[PBEsol] PtNi5Si3 [Amm2] (remark: doubtful: the cell and its end members may not have kept one structure): ΔE_mix vs. P-62m Pt2Si and P-62m Ni2Si = 25.64 meV/atom